DFT results

1. RbNbO3 (rubidium niobate) in R3m: DFT-r2SCAN ε_∞ (r2SCAN) 4.68
2. YAsO3 in P21/c: DFT-r2SCAN ΔH_f -2.66 eV per atom